H-covered Ge(111), reaction GeH2(g) + H* → GeH3* (insertion in a surface bond) at a surface Ge atom, 1.25 nm² cell
functional: transition-state theory on ωB97M-V//r²SCAN+rVV10
remark: not checked against measurements; a barrierless path may exist
log10(k/s⁻¹) from the adsorbed state at 300 °C: 11.8
log10(k/s⁻¹) from the adsorbed state at 400 °C: 12.0
log10(k/s⁻¹) from the adsorbed state at 500 °C: 12.1

H-covered Si(001)-2×1, strained by −1.5% in its plane, reaction Si2H6(g) + H* → SiH3* + SiH4(g) (exchange with a surface group; the molecule's Si atom gives one of its own H atoms to the leaving group, and takes the surface's) at a surface Si atom, 2.29 nm² cell
functional: ωB97M-V//r²SCAN+rVV10
remark: not checked against measurements
activation energy from the adsorbed state: 1.90 eV
apparent activation energy (TS relative to the separated reactants): 1.43 eV
reverse activation barrier measured from the adsorbed final state: 1.96 eV
overall activation energy, largest rise from any state to a later one, with desorption included: 1.90 eV

an isolated pair of neutral Br and Re atoms, lowest electronic state found, relative to the separate atoms
functional: scalar-relativistic CCSD(T)
remark: not checked against measurements; lacks spin-orbit coupling, which matters here; less sure, as one determinant describes the pair poorly
E_int at R = 2.2 Å: -2.061 eV

P(OMe)3 adsorbed on hydroxylated α-Al2O3(0001), with 15.3 bridging OH per nm², 0.73 intact molecules per nm²
functional: rev-vdW-DF2//r²SCAN+rVV10
remark: not checked against measurements
ΔE_ads (negative means binding): -0.76 eV

AsIn2Pt8 [P4/mmm, #123], r2SCAN lattice parameters and atomic positions
functional: HSE06 + Boltzmann transport with a constant mean free path
remark: not checked against measurements
three-axis average of the transverse orbital MR at a field-mean free path product of 100 T nm: 3.7 %
three-axis average of the transverse orbital MR at a field-mean free path product of 1000 T nm: 79 %
orbital LMR at B × MFP = 100 T nm (mean of three axes): 1.7 %
orbital LMR at B × MFP = 1000 T nm (mean of three axes): 21 %

bare 4H-SiC(11-20), surface C atom (bonded to 3 Si; level with the surface's top heavy atom; one of 8 alike)
functional: HSE06 ΔSCF on r²SCAN+rVV10 geometries
C 1s XPS binding energy on the vacuum scale with single-line experimental calibration: 287.33 eV
binding energy offset of the carbon 1s photoemission peak from the substrate's own peak: -0.56 eV

CHNH2* → CNH2* + H* step on the Si-terminated PtSi(011) slab (axes b < a < c)
functional: rev-vdW-DF2
remark: not checked against measurements; the surface itself rearranges
reaction energy with each species adsorbed separately: 0.41 eV

Si36O75H6 model of amorphous SiO2 with a 1:6 OH-to-Si ratio, reaction Si-O + HF → Si-F + H-O of one molecule with one Si-O bond, representative scissile bond of 1.62 Å, attacked Si center 4-fold coordinated by O, departing O 2-fold by Si with a bond angle of 142°
functional: rev-vdW-DF2 on r²SCAN+rVV10 geometries
remark: the same calculation in r2SCAN+rVV10 missed its lab check on reaction energies; the glass is a bond-switching model
energy of the product minus that of the free molecule plus the empty glass: -0.04 eV

isolated Mg⁰–Cu⁰ atom pair, lowest-energy electronic solution found, head-on encounter, energy as E_CM
functional: scalar-relativistic ωB97M-V
remark: not checked against measurements
distance of closest approach at 1 eV: 1.840 angstrom
distance of closest approach at 3 eV: 1.659 angstrom
distance of closest approach at 10 eV: 1.386 angstrom
distance of closest approach at 30 eV: 1.127 angstrom
distance of closest approach at 100 eV: 0.876 angstrom
distance of closest approach at 300 eV: 0.656 angstrom

sinoite (N2OSi2), Mn_Si defect
functional: HSE06
distance between Mn and its nearest neighbor O in the +1 charge state: 1.68 angstrom
off-centre displacement of the Mn atom at charge +1: 0.06 angstrom
distance between Mn and its nearest neighbor O in the 0 charge state: 1.77 angstrom
off-centre displacement of the Mn atom at charge 0: 0.13 angstrom
distance between Mn and its nearest neighbor O in the -1 charge state: 1.81 angstrom
off-centre displacement of the Mn atom at charge -1: 0.20 angstrom

CCHCH2CH(O)CHC(ads) on W(110)
functional: optB88-vdW//rev-vdW-DF2
remark: the same calculation in rev-vdW-DF2 missed its lab check
E_form (ref. CH4(g), H2O(g), H2(g)): 3.54 eV

InGaZnO4 (amorphous, quench rate = 270 K/ps), In atom (bonded to 5 O; 2.64 Å from the defect) at an O vacancy holding one H (charge +1; as H on metal; the missing O was bonded to 2 In and 2 Zn; nearest metals Zn at 1.8 Å, Zn at 1.8 Å, In at 2.6 Å, In at 2.7 Å and Ga at 2.8 Å)
functional: r²SCAN
remark: such values missed their lab check, which had only other elements; a learned potential made the glass
¹¹⁵In nuclear quadrupole coupling constant (C_Q): 295 MHz
electric field gradient asymmetry parameter: 0.68